| formula | system | functional | remark | log10 uptake selectivity (rate on H-terminated Si over rate on SiO2) at 150 °C | log10 uptake selectivity (rate on H-terminated Si over rate on SiO2) at 250 °C | log10 uptake selectivity (rate on H-terminated Si over rate on SiO2) at 350 °C |
|---|---|---|---|---|---|---|
| Si(100)-(2×1), with one H on each dimer atom versus amorphous SiO2 with 4.1 OH per nm² | initial uptake of tricarbonyl(trimethylenemethane)ruthenium after the inhibitor butylphosphonic acid (100 Pa; a full layer wherever it stays), precursor at 10 Pa | transition-state theory on ωB97M-V//r2SCAN+rVV10 (no better than guessing on published processes) | r2SCAN+rVV10 missed its lab check on sticking probabilities; first steps on ideal surfaces, not a film's selectivity; one patch of a glass that a learned potential made; the reference surface relaxed to a lower form; the slab has a lower form; this approach missed its lab check on selectivity; uptake on H-terminated Si is rough; uptake on SiO2 may be too high | 0.0 | 0.4 | 0.8 |